{"compound": "RuCp2 adsorbed on Al-terminated RuAl(100) precovered with 3.1 CH3CH(CH2)CH3 per nm²", "system": "1.61 nm² cell", "method": "rev-vdW-DF2", "remark": "this method missed its lab check on clean surfaces", "adsorption energy (negative if bound) [eV]": -0.63, "change in adsorption energy from the clean surface (positive if weaker) [eV]": -0.09}
{"compound": "Rh(CH2CHCH2)(CO)2(ads) on (Al,Rh)-terminated RhAl(110) with Al(CH3)(ads) already present at 4.0 nm⁻²", "system": "supercell area of 1.01 nm²", "method": "r2SCAN+rVV10//rev-vdW-DF2", "remark": "the same calculation in rev-vdW-DF2 missed its lab check on clean surfaces; an adsorbed state may be short-lived", "adsorption energy (negative if bound) [eV]": -2.94, "change in adsorption energy from the clean surface (positive if weaker) [eV]": 0.38}
{"compound": "(CH3)3CNH2 adsorbed on Mo(110) precovered with 2.7 CH2CHCH2 per nm²", "system": "1.12 nm² cell", "method": "r2SCAN+rVV10//rev-vdW-DF2", "remark": "the same calculation in rev-vdW-DF2 missed its lab check on clean surfaces", "adsorption energy (negative if bound) [eV]": -1.00, "change in adsorption energy from the clean surface (positive if weaker) [eV]": 0.48}
{"compound": "CF2 on an AlN(10-10) slab terminated by one NH2 per top Al atom and one H per top N atom", "system": "molecularly adsorbed at 1.08 per nm²", "method": "RPBE-D3//r2SCAN+rVV10", "remark": "not checked against measurements; at best metastable, as a reacted form is lower in r2SCAN+rVV10", "adsorption energy (negative if bound) [eV]": -0.95}
{"compound": "Ir(Me-amd)(CO)2 adsorbed on Ir(111) precovered with 7.4 Si per nm²", "system": "1.61 nm² cell, Me-amd: N,N'-dimethylacetamidinate", "method": "r2SCAN+rVV10//rev-vdW-DF2", "remark": "the same calculation in rev-vdW-DF2 missed its lab check on clean surfaces; the surface itself rearranges", "adsorption energy (negative if bound) [eV]": -3.67}
{"compound": "EtSH adsorbed on zinc-blende ZnS(110), with one H2S for each top Zn, a third of them split into SH and H", "system": "coverage 0.82 per nm², intact", "method": "ωB97M-V//r2SCAN+rVV10", "remark": "not checked against measurements; at best metastable, as a reacted form is lower in r2SCAN+rVV10", "adsorption energy (negative if bound) [eV]": -0.45}
{"compound": "N2H4 on a-HfO2 with 6.7 F per nm²", "system": "molecularly adsorbed at 0.84 per nm²", "method": "RPBE-D3//r2SCAN+rVV10", "remark": "not checked against measurements; one small patch, and a learned potential made the glass; the surface is metastable, as it has a lower form; a bond of the surface opens", "adsorption energy (negative if bound) [eV]": -1.57}
{"compound": "SiH2Cl2 adsorbed on Si-terminated NbSi2(10-12) precovered with 9.1 Cl per nm²", "system": "1.53 nm² cell", "method": "RPBE//rev-vdW-DF2", "remark": "the same calculation in rev-vdW-DF2 missed its lab check on clean surfaces; the surface itself rearranges; the layer rearranges into a lower form than its reference; an adsorbed state may be short-lived; it may split as it lands; the layer has a lower arrangement that the search missed; the search may have missed a lower arrangement of the layer; may include a further rebuilding of the surface", "adsorption energy (negative if bound) [eV]": 0.19}
{"compound": "RuCp2 adsorbed on Ru(10-15) precovered with 11.8 H per nm²", "system": "supercell area of 1.69 nm²", "method": "optB88-vdW//rev-vdW-DF2", "remark": "the same calculation in rev-vdW-DF2 missed its lab check on clean surfaces; an adsorbate's ring lies on the surface, and has nearly left its metal", "adsorption energy (negative if bound) [eV]": -1.97}
{"compound": "adsorbed AlH2(CH2CHCH2) on Al-terminated NiAl(100)", "method": "rev-vdW-DF2", "remark": "this method missed its lab check; some starts fell apart, so it may be short-lived", "adsorption energy (negative if bound) [eV]": -3.29, "formation energy (against Al(s), CH4(g) and H2(g)) [eV]": 0.81}
{"compound": "SiH2Cl2 adsorbed on Ge(110), with one H on each top Ge atom", "system": "coverage 0.74 per nm², intact", "method": "rev-vdW-DF2//r2SCAN+rVV10", "remark": "not checked against measurements", "adsorption energy (negative if bound) [eV]": -0.25}
{"compound": "SiH3CH3 adsorbed at 1.3 iPr-amd nm⁻² precoverage on the Si-terminated CoSi2(111) surface", "system": "1.49 nm² cell, iPr-amd: N,N'-diisopropylacetamidinate", "method": "rev-vdW-DF2", "remark": "this method missed its lab check on clean surfaces", "adsorption energy (negative if bound) [eV]": -0.27}